DFT results

crystal	space group	experimental value	functional	result
Rb3SiF7	Pm-3m	-	r2SCAN meta-GGA	density 3.58 g/cm³; energy above competing phases 59 meV/atom; cohesive energy 4.45 eV/atom
titanite-type CaGe2O5	C2/c	CaGe2O5 (phase not stated): density = 4.86 g/cm³	DFT (PBE)	density 4.64 g/cm³; energy above competing phases 6 meV/atom; cohesive energy 5.17 eV/atom
C8N4S6	P-1	-	r2SCAN+D4	density 1.82 g/cm³; energy above competing phases 423 meV/atom
Cs2PbF6	P6_3mc	-	r2SCAN meta-GGA	net moment 0.00 μB per atom
ordered PbAu2Se0.5S1.5	C2	-	HSE06 hybrid DFT	computed band gap 1.92 eV
MgIrGe	Pnma	-	r2SCAN meta-GGA	bulk modulus 144 GPa
AgHgOI	Pmma	-	r2SCAN+rVV10	energy of formation -0.29 eV per atom
Cr6GaGe	Pm-3	-	r2SCAN meta-GGA	shear modulus 97 GPa; Young's modulus 210 GPa